DFT results

Crystal & Symmetry & Functional & Remark & Calculated band gap [eV] & experimental value \\
\hline
barium lead sulfide BaPb$_{4}$S$_{5}$ & I4/m & DD-r²SCANH with spin-orbit coupling & - & 1.44 & - \\
RbAuTe & Pmma & HSE06 hybrid DFT & - & 1.52 & - \\
Ba$_{2}$AsCl & P6$_{3}$/mmc & DD-RSH-CAM with spin-orbit coupling & - & 2.30 & - \\
CsNdNb2O7 & P4/mmm & HSE06 hybrid DFT & 4f levels left out & 2.99 & CsNdNb2O7 (phase not stated): band gap = 3.64 eV (powder) \\
strontium magnesium gold phosphide Sr$_{2}$Mg$_{2}$AuP$_{3}$ & P6$_{3}$/mmc & HSE06 hybrid DFT & - & 0.43 & - \\
NaGe$_{2}$H$_{2}$(OH) & R$\bar{3}$m & HSE06 hybrid DFT & - & 1.94 & - \\
Sc$_{2}$Zr$_{5}$Cd$_{9}$ intermetallic & P4/mmm & r2SCAN meta-GGA & - & 0.00 & - \\
Tl2Si4O9 & P63/m & r2SCAN meta-GGA & - & 3.70 & - \\